A Ga atom (bonded to 4 O; 3.26 Å from the defect) at an O vacancy (charge +2; the missing O was bonded to 2 In, 1 Ga and 1 Zn; nearest metals Zn at 2.0 Å, In at 2.4 Å, Ga at 2.6 Å, In at 2.8 Å and Zn at 3.2 Å) in amorphous InGaZnO₄ generated with a cooling rate of 3 K/ps was studied in r2SCAN meta-GGA (remark: such values missed their lab check; a learned potential made the glass), where its ⁷¹Ga quadrupole coupling constant (C_Q) equals 9.3 MHz and its η (EFG) equals 0.46.
Within LAK on r²SCAN geometries, a Ga atom (bonded to 5 O; 2.33 Å from the defect) at interstitial H (charge +1; as a hydroxyl; nearest metals Ga at 2.3 Å, Zn at 2.5 Å, In at 2.6 Å, In at 2.9 Å and Ga at 2.9 Å) in amorphous In-Ga-Zn-O (In:Ga:Zn = 1:3:6) (remark: such values missed their lab check; a learned potential made the glass) is found to have a ⁷¹Ga quadrupole coupling constant (C_Q) of 14.7 MHz.
A Ga atom (bonded to 5 O at 1.90 to 2.00 Å) in amorphous In-Ga-Zn-O (In:Ga:Zn = 2:1:1) (defect-free, melt-quenched sample 6) was studied in r2SCAN meta-GGA (remark: such values missed their lab check; a learned potential made the glass), where its ⁷¹Ga quadrupole coupling constant (C_Q) equals 17.0 MHz and its η (EFG) equals 0.32.
Within r2SCAN meta-GGA, a Ga atom (bonded to 4 O at 1.77 to 2.00 Å) in am-Ga₂O₃ (defect-free, melt-quenched sample 1) (remark: such values missed their lab check; a learned potential made the glass; the sign means little, as η is near 1) is found to have a ⁷¹Ga quadrupole coupling constant (C_Q) of 30.0 MHz and a η (EFG) of 0.93.
A Ga atom (bonded to 5 O; 2.84 Å from the defect) at interstitial H (charge +1; as a hydroxyl; nearest metals Ga at 2.4 Å, In at 2.5 Å, Ga at 2.7 Å, Ga at 2.8 Å and In at 3.2 Å) in amorphous In-Ga-Zn oxide (In:Ga:Zn = 2:2:1) was studied in HSE06 on r²SCAN geometries (remark: such values missed their lab check; a learned potential made the glass), where its ⁷¹Ga quadrupole coupling constant (C_Q) equals -12.8 MHz.
Within r²SCAN with semicore states, a Ga atom (bonded to 4 O at 1.82 to 1.88 Å) in amorphous In-Ga-Zn-O (In:Ga:Zn = 1:1:2) (defect-free, melt-quenched sample 4) (remark: such values missed their lab check; a learned potential made the glass) is found to have a ⁷¹Ga quadrupole coupling constant (C_Q) of -16.1 MHz.
Within r2SCAN meta-GGA, a Ga atom (bonded to 5 O at 1.88 to 2.00 Å) in amorphous In-Ga-Zn oxide (In:Ga:Zn = 3:1:1) (defect-free, quenched sample 4) (remark: such values missed their lab check; a learned potential made the glass) is found to have a ⁷¹Ga quadrupole coupling constant (C_Q) of -10.4 MHz and a η (EFG) of 0.78.
Within r2SCAN meta-GGA, a Ga atom (bonded to 4 O; 3.91 Å from the defect) at an O vacancy holding one H (charge -1; as H on metal; the missing O was bonded to 3 Ga; nearest metals Ga at 1.5 Å, Ga at 1.7 Å, Ga at 2.1 Å, Ga at 3.2 Å and Ga at 3.4 Å) in a-GaZnO (Ga:Zn = 5:1) (remark: such values missed their lab check; a learned potential made the glass; metals trap two of the electrons, and in HSE06 such forms are almost never as stable as charge +1) is found to have a ⁷¹Ga quadrupole coupling constant (C_Q) of -6.8 MHz and a η (EFG) of 0.54.
A Ga atom (bonded to 5 O; 3.32 Å from the defect) at interstitial H (charge +1; as a hydroxyl; nearest metals Ga at 2.5 Å, Ga at 2.5 Å, In at 2.6 Å, Ga at 2.9 Å and Ga at 3.3 Å) in amorphous In-Ga-Zn-O (In:Ga:Zn = 1:2:1) was studied in HSE06 on r²SCAN geometries (remark: such values missed their lab check; a learned potential made the glass), where its ⁷¹Ga quadrupole coupling constant (C_Q) equals 8.7 MHz.
A Ga atom (bonded to 5 O; 3.48 Å from the defect) at an O vacancy holding two H (charge +2; as one H on metal and a hydroxyl; the missing O was bonded to 1 In and 2 Ga; nearest metals Ga at 1.8 Å, In at 2.1 Å, Ga at 2.2 Å, In at 3.3 Å and Ga at 3.6 Å) in amorphous In-Ga oxide (In:Ga = 1:2) was studied in r2SCAN meta-GGA (remark: such values missed their lab check; a learned potential made the glass; the structure isn't a minimum in HSE06), where its ⁷¹Ga quadrupole coupling constant (C_Q) equals -10.4 MHz and its η (EFG) equals 0.79.
A Ga atom (bonded to 4 O at 1.83 to 1.87 Å) (the lower in coupling of 2 such) in amorphous Ga-Zn oxide (Ga:Zn = 1:1) (defect-free, quenched sample 1) was studied in r2SCAN meta-GGA (remark: such values missed their lab check; a learned potential made the glass), where its ⁷¹Ga quadrupole coupling constant (C_Q) equals -14.0 MHz and its η (EFG) equals 0.65.
Within LAK on r²SCAN geometries, a Ga atom (bonded to 5 O at 1.83 to 2.16 Å) in amorphous In-Ga-Zn-O (In:Ga:Zn = 3:2:1) (defect-free, melt-quenched sample 1) (remark: such values missed their lab check; a learned potential made the glass; the sign means little, as η is near 1) is found to have a ⁷¹Ga quadrupole coupling constant (C_Q) of 17.3 MHz.
Within HSE06 on r²SCAN geometries, a Ga atom (bonded to 4 O at 1.84 to 1.89 Å) in amorphous In-Ga-Zn-O (In:Ga:Zn = 3:1:2) (defect-free, melt-quenched sample 2) (remark: such values missed their lab check; a learned potential made the glass) is found to have a ⁷¹Ga quadrupole coupling constant (C_Q) of 28.4 MHz.
Within HSE06 on r²SCAN geometries, a Ga atom (bonded to 4 O at 1.83 to 1.85 Å) in amorphous In-Ga oxide (In:Ga = 2:1) (defect-free, quenched sample 1) (remark: such values missed their lab check; a learned potential made the glass) is found to have a ⁷¹Ga quadrupole coupling constant (C_Q) of -9.7 MHz.
A Ga atom (bonded to 4 O; 3.10 Å from the defect) at an O vacancy holding one H (charge +1; as H on metal; the missing O was bonded to 2 In and 1 Ga; nearest metals Ga at 1.7 Å, In at 2.1 Å, In at 2.8 Å, Ga at 3.1 Å and Ga at 3.2 Å) in a-InGaO (In:Ga = 1:1) was studied in r2SCAN meta-GGA (remark: such values missed their lab check; a learned potential made the glass), where its ⁷¹Ga quadrupole coupling constant (C_Q) equals 16.2 MHz and its η (EFG) equals 0.51.
Within r2SCAN meta-GGA, a Ga atom (bonded to 4 O; 3.18 Å from the defect) at interstitial H (charge -1; as H on metal; nearest metals Ga at 1.6 Å, In at 2.5 Å, Ga at 3.0 Å, Ga at 3.2 Å and Ga at 3.5 Å) in a-InGaO (In:Ga = 1:5) (remark: such values missed their lab check; a learned potential made the glass; usually not the lowest form at this charge) is found to have a ⁷¹Ga quadrupole coupling constant (C_Q) of 11.9 MHz and a η (EFG) of 0.77.
Within HSE06 on r²SCAN geometries, a Ga atom (bonded to 4 O; 3.06 Å from the defect) (the higher in coupling of 2 such) at interstitial H (charge +1; as a hydroxyl; nearest metals Zn at 2.3 Å, Ga at 2.4 Å, Zn at 2.6 Å, Zn at 2.8 Å and Ga at 3.1 Å) in a-GaZnO (Ga:Zn = 2:1) (remark: such values missed their lab check; a learned potential made the glass) is found to have a ⁷¹Ga quadrupole coupling constant (C_Q) of 14.1 MHz.
A Ga atom (bonded to 4 O; 2.39 Å from the defect) at interstitial H (charge -1; as H on metal; nearest metals Ga at 1.6 Å, Ga at 2.4 Å, Zn at 2.4 Å, Ga at 2.8 Å and Zn at 2.9 Å) in amorphous In-Ga-Zn-O (In:Ga:Zn = 1:3:2) was studied in LAK on r²SCAN geometries (remark: such values missed their lab check; a learned potential made the glass; usually not the lowest form at this charge; includes a lasting rearrangement of the glass), where its ⁷¹Ga quadrupole coupling constant (C_Q) equals 22.0 MHz.
A Ga atom (bonded to 6 O at 1.92 to 2.07 Å) in amorphous In-Ga-Zn-O (In:Ga:Zn = 1:4:1) (defect-free, melt-quenched sample 1) was studied in HSE06 on r²SCAN geometries (remark: such values missed their lab check; a learned potential made the glass), where its ⁷¹Ga quadrupole coupling constant (C_Q) equals -9.9 MHz.